r2SCAN on HSE06 geometries predicts that W on Hf's site next to Y on Hf's site in HfZrO4 (Pc) (polar orthorhombic phase, Hf and Zr in alternate (001) planes, charge -1, spin 1, about C1 symmetry, nucleus: Zr with 7 O at 2.05 to 2.24 Å, 3.43 Å from the atom with the most spin) (remark: hardly checked against measurements for such a metal; the isotropic part is numerically unsure by about 3 MHz; the isotropic part lacks core polarization; in a test radical the isotropic part was over 25% off the all-electron value) has an isotropic hyperfine parameter a for zirconium-91 of -7.38 MHz. PBEsol on HSE06 geometries predicts that the Ca–Ta complex (Ca<sub>Zr</sub>–Ta<sub>Zr</sub>) in monoclinic zirconia (#14) (charge -2, spin 1/2, about C1 symmetry, nucleus: Zr with 7 O at 1.98 to 2.34 Å, 3.9 Å from the atom with the most spin) (remark: hardly checked against measurements for such a metal; the isotropic part is numerically unsure by about 3 MHz; the isotropic part lacks core polarization) has an isotropic hyperfine parameter a for zirconium-91 of 9.37 MHz. r2SCAN on HSE06 geometries gives the Zr–O complex (Zr<sub>Si</sub>–O<sub>i</sub>) in quartz (silica) (#154) (charge -1, spin 1/2, about C1 symmetry, nucleus: Zr with 5 O at 1.95 to 2.06 Å, part of the defect, 2.06 Å from the atom with the most spin) (remark: the isotropic part is numerically unsure by about 3 MHz; the isotropic part lacks core polarization; in a test radical the isotropic part was over 25% off the all-electron value) an isotropic hyperfine parameter a for zirconium-91 of 21.6 MHz. r2SCAN on HSE06 geometries predicts that the Zr–vacancy complex (Zr<sub>Hf</sub>–v<sub>O</sub>) in orthorhombic HfO<sub>2</sub> (hafnium oxide) (#29) (charge +1, spin 1/2, on the O site with 3 Hf at a mean 2.10 Å, about C1 symmetry, nucleus: Zr with 6 O at 2.11 to 2.21 Å, part of the defect and with the most spin) (remark: the isotropic part is numerically unsure by about 3 MHz; the electron may be partly the host's own; the isotropic part lacks core polarization; in a test radical the isotropic part was over 25% off the all-electron value) has an isotropic hyperfine parameter a for zirconium-91 of -120 MHz. DD-PBE0 on HSE06 geometries gives the F–F complex (F<sub>O</sub>–F<sub>O</sub>) in zircon-type ZrSiO<sub>4</sub> (charge +1, spin 1/2, about C2 symmetry, nucleus: Zr with 6 O at 2.14 to 2.33 Å and 2 F at 2.32 Å, with the most spin) (remark: hardly checked against measurements for such a metal; this charge is never the stable one; much of the isotropic part may be the PAW potential's error; the isotropic part is numerically unsure by about 3 MHz; the orbital term is left out, and may be large; the isotropic part lacks core polarization) an isotropic hyperfine parameter a for zirconium-91 of 186 MHz. DD-PBE0 on HSE06 geometries predicts that the N–Zr complex (N<sub>O</sub>–Zr<sub>La</sub>) in A-lanthanum oxide (charge +3, spin 1/2, on the O site with 4 La at a mean 2.39 Å, about C1 symmetry, nucleus: Zr with 5 O at 2.08 to 2.17 Å and 1 N at 2.25 Å, part of the defect, 2.25 Å from the atom with the most spin) (remark: the isotropic part is numerically unsure by about 3 MHz; the isotropic part lacks core polarization) has an isotropic hyperfine parameter a for zirconium-91 of 3.72 MHz. DD-PBE0 on HSE06 geometries gives Ge on Y's site next to Zr on Y's site in cubic Y2O3 (Ia-3) (charge +1, spin 1/2, on the Y site with 6 O at a mean 2.28 Å and the Y site with 6 O at a mean 2.28 Å, about C1 symmetry, nucleus: Zr with 6 O at 2.00 to 2.21 Å, part of the defect, 3.87 Å from the atom with the most spin) (remark: this charge is never the stable one; the isotropic part is numerically unsure by about 3 MHz; the isotropic part lacks core polarization) an isotropic hyperfine parameter a for zirconium-91 of 1.35 MHz.